First-principles data

Task: estimate the rev-vdW-DF2//r2SCAN+rVV10 result for the removal of one surface atom as CuH(g) on Cu(110) surface carrying 5.6 adsorbed hydrogen atoms per nm², with no termination before adsorption (surface unit cell of 0.72 nm²) (remark: not checked against measurements; an upper bound).
Answer: removal energy at the easiest site found, with any ligands taken from the surface 3.41 eV